HN(CH₃)₂ on the (111) surface of copper
functional: rev-vdW-DF2
smallest bond length between N of the adsorbate and Cu of the surface: 2.15 Å
adsorbate C–N bond length: 1.48 Å